First-principles data

[DFT-r2SCAN] ordered Ba0.5Sr0.5PtGa2 (Amm2): EFG tensor eigenvalue Vzz for Ba = -12.6 ×10²¹ V/m², EFG asymmetry parameter η at the Ba site = 0.78, magnitude of the Ba quadrupole coupling constant = 72.1 MHz, max. NQR freq. (Ba) = 39.6 MHz, EFG tensor eigenvalue Vzz for Sr = -7.43 ×10²¹ V/m², EFG asymmetry parameter η at the Sr site = 0.96
[DFT-r2SCAN] Ti4NbNi (P4/mmm): EFG tensor eigenvalue Vzz for Nb = -0.64 ×10²¹ V/m², EFG asymmetry parameter η at the Nb site = 0.00, magnitude of the Nb quadrupole coupling constant = 4.96 MHz, max. NQR freq. (Nb) = 0.826 MHz, EFG tensor eigenvalue Vzz for Ni = -1.14 ×10²¹ V/m², EFG asymmetry parameter η at the Ni site = 0.00
[DFT-r2SCAN] Ba2Mg6Al (C2/m): EFG tensor eigenvalue Vzz for Ba = 3.56 ×10²¹ V/m², EFG asymmetry parameter η at the Ba site = 0.97, magnitude of the Ba quadrupole coupling constant = 20.3 MHz, max. NQR freq. (Ba) = 11.6 MHz, EFG tensor eigenvalue Vzz for Al = -1.74 ×10²¹ V/m², EFG asymmetry parameter η at the Al site = 0.49
[DFT-r2SCAN] GdFeSi (P4/nmm): EFG tensor eigenvalue Vzz for Gd = -3.18 ×10²¹ V/m², EFG asymmetry parameter η at the Gd site = 0.00, magnitude of the Gd quadrupole coupling constant = 97.7 MHz, max. NQR freq. (Gd) = 48.8 MHz, EFG tensor eigenvalue Vzz for Fe = -1.71 ×10²¹ V/m², EFG asymmetry parameter η at the Fe site = 0.00
[DFT-r2SCAN] Ta3Sb2S6 (P6_3/mcm): EFG tensor eigenvalue Vzz for Ta = -11.3 ×10²¹ V/m², EFG asymmetry parameter η at the Ta site = 0.36, magnitude of the Ta quadrupole coupling constant = 867 MHz, max. NQR freq. (Ta) = 183 MHz, EFG tensor eigenvalue Vzz for Sb = 31.0 ×10²¹ V/m², EFG asymmetry parameter η at the Sb site = 0.00
[r2SCAN+rVV10] Tl2HgTcCl8 (P-1): EFG tensor eigenvalue Vzz for Tl = -3.44 ×10²¹ V/m², EFG asymmetry parameter η at the Tl site = 0.86, EFG tensor eigenvalue Vzz for Tc = -1.02 ×10²¹ V/m², EFG asymmetry parameter η at the Tc site = 0.89, magnitude of the Tc quadrupole coupling constant = 3.18 MHz, max. NQR freq. (Tc) = 0.495 MHz
[DFT-r2SCAN] Mg3Rh3Zn2B (P-62m): EFG tensor eigenvalue Vzz for Zn = 9.36 ×10²¹ V/m², EFG asymmetry parameter η at the Zn site = 0.00, magnitude of the Zn quadrupole coupling constant = 27.6 MHz, max. NQR freq. (Zn) = 8.29 MHz, EFG tensor eigenvalue Vzz for B = -0.14 ×10²¹ V/m², EFG asymmetry parameter η at the B site = 0.00
[DFT-r2SCAN] Y2Ir3Ge4 (Cmce): EFG tensor eigenvalue Vzz for Y = -4.96 ×10²¹ V/m², EFG asymmetry parameter η at the Y site = 0.63
[DFT-r2SCAN] Mg4Pd3 (R-3): EFG tensor eigenvalue Vzz for Pd = 2.43 ×10²¹ V/m², EFG asymmetry parameter η at the Pd site = 0.90, magnitude of the Pd quadrupole coupling constant = 38.7 MHz, max. NQR freq. (Pd) = 10.4 MHz
[DFT-r2SCAN] KTlIrF6 (P-31c): EFG tensor eigenvalue Vzz for K = 1.82 ×10²¹ V/m², EFG asymmetry parameter η at the K site = 0.13, magnitude of the K quadrupole coupling constant = 2.66 MHz, max. NQR freq. (K) = 1.33 MHz, EFG tensor eigenvalue Vzz for Tl = 6.71 ×10²¹ V/m², EFG asymmetry parameter η at the Tl site = 0.99
[r2SCAN+U] CoSc2O4 (Fd-3m): EFG tensor eigenvalue Vzz for Co = -0.011 ×10²¹ V/m², EFG asymmetry parameter η at the Co site = 0.57, magnitude of the Co quadrupole coupling constant = 0.107 MHz, max. NQR freq. (Co) = 0.022 MHz, EFG tensor eigenvalue Vzz for Sc = -0.96 ×10²¹ V/m², EFG asymmetry parameter η at the Sc site = 0.01
[DFT-r2SCAN] La2Pt3AgSn4 (P-4m2): EFG tensor eigenvalue Vzz for La = 4.54 ×10²¹ V/m², EFG asymmetry parameter η at the La site = 0.40, magnitude of the La quadrupole coupling constant = 22.6 MHz, max. NQR freq. (La) = 4.77 MHz, EFG tensor eigenvalue Vzz for Ag = -2.29 ×10²¹ V/m², EFG asymmetry parameter η at the Ag site = 0.00
[DFT-r2SCAN] Sr2MgPd3Ga4 (P-4m2): EFG tensor eigenvalue Vzz for Sr = 3.04 ×10²¹ V/m², EFG asymmetry parameter η at the Sr site = 0.00, magnitude of the Sr quadrupole coupling constant = 22.5 MHz, max. NQR freq. (Sr) = 3.74 MHz, EFG tensor eigenvalue Vzz for Mg = 0.09 ×10²¹ V/m², EFG asymmetry parameter η at the Mg site = 0.00
[r2SCAN+rVV10] CdGaCl4 (P-1): EFG tensor eigenvalue Vzz for Cd = -16.0 ×10²¹ V/m², EFG asymmetry parameter η at the Cd site = 0.04, EFG tensor eigenvalue Vzz for Ga = -2.91 ×10²¹ V/m², EFG asymmetry parameter η at the Ga site = 0.01, magnitude of the Ga quadrupole coupling constant = 12.0 MHz, max. NQR freq. (Ga) = 6.01 MHz
[DFT-r2SCAN] Sc3Ni6Ga2 (Im-3m): EFG tensor eigenvalue Vzz for Sc = 0.93 ×10²¹ V/m², EFG asymmetry parameter η at the Sc site = 0.00, magnitude of the Sc quadrupole coupling constant = 4.96 MHz, max. NQR freq. (Sc) = 1.06 MHz, EFG tensor eigenvalue Vzz for Ni = -2.86 ×10²¹ V/m², EFG asymmetry parameter η at the Ni site = 0.16
[DFT-r2SCAN] BaRh2Ga3 (Cmcm): EFG tensor eigenvalue Vzz for Ba = -12.4 ×10²¹ V/m², EFG asymmetry parameter η at the Ba site = 0.81, magnitude of the Ba quadrupole coupling constant = 70.9 MHz, max. NQR freq. (Ba) = 39.2 MHz, EFG tensor eigenvalue Vzz for Rh = -7.41 ×10²¹ V/m², EFG asymmetry parameter η at the Rh site = 0.35
[DFT-r2SCAN] Sm3Rh4Ge13 (Pm-3n): EFG tensor eigenvalue Vzz for Rh = 3.32 ×10²¹ V/m², EFG asymmetry parameter η at the Rh site = 0.00
[DFT-r2SCAN] Na2BiF6 (P4_2/mnm): EFG tensor eigenvalue Vzz for Na = 0.53 ×10²¹ V/m², EFG asymmetry parameter η at the Na site = 0.58, magnitude of the Na quadrupole coupling constant = 1.34 MHz, max. NQR freq. (Na) = 0.709 MHz, EFG tensor eigenvalue Vzz for Bi = -9.87 ×10²¹ V/m², EFG asymmetry parameter η at the Bi site = 0.88
[r2SCAN+rVV10] Tl2Sc2US6 (C2/m): EFG tensor eigenvalue Vzz for Tl = -8.64 ×10²¹ V/m², EFG asymmetry parameter η at the Tl site = 0.10, EFG tensor eigenvalue Vzz for Sc = 0.58 ×10²¹ V/m², EFG asymmetry parameter η at the Sc site = 0.29, magnitude of the Sc quadrupole coupling constant = 3.08 MHz, max. NQR freq. (Sc) = 0.654 MHz
[DFT-r2SCAN] Sr2Ni4GeSb3 (P-4m2): EFG tensor eigenvalue Vzz for Sr = 1.14 ×10²¹ V/m², EFG asymmetry parameter η at the Sr site = 0.62, magnitude of the Sr quadrupole coupling constant = 8.44 MHz, max. NQR freq. (Sr) = 1.36 MHz, EFG tensor eigenvalue Vzz for Ge = -11.1 ×10²¹ V/m², EFG asymmetry parameter η at the Ge site = 0.00
[DFT-r2SCAN] Hf3CTe (Cmcm): EFG tensor eigenvalue Vzz for C = -0.72 ×10²¹ V/m², EFG asymmetry parameter η at the C site = 0.06, EFG tensor eigenvalue Vzz for Te = -14.4 ×10²¹ V/m², EFG asymmetry parameter η at the Te site = 0.33
[r2SCAN+rVV10] ordered RbAuSe0.5S0.5 (Amm2): EFG tensor eigenvalue Vzz for Se = -26.9 ×10²¹ V/m², EFG asymmetry parameter η at the Se site = 0.12, EFG tensor eigenvalue Vzz for S = -12.1 ×10²¹ V/m², EFG asymmetry parameter η at the S site = 0.12, magnitude of the S quadrupole coupling constant = 20.3 MHz, max. NQR freq. (S) = 10.2 MHz
[r2SCAN+U+rVV10] Rb2NaCrI6 (C2/m): EFG tensor eigenvalue Vzz for Rb = 1.03 ×10²¹ V/m², EFG asymmetry parameter η at the Rb site = 0.27, magnitude of the Rb quadrupole coupling constant = 3.32 MHz, max. NQR freq. (Rb) = 1.68 MHz, EFG tensor eigenvalue Vzz for Na = -0.29 ×10²¹ V/m², EFG asymmetry parameter η at the Na site = 0.19
[DFT-r2SCAN] CsAgAlF6 (Pnma): EFG tensor eigenvalue Vzz for Al = 1.70 ×10²¹ V/m², EFG asymmetry parameter η at the Al site = 0.19, magnitude of the Al quadrupole coupling constant = 6.02 MHz, max. NQR freq. (Al) = 1.79 MHz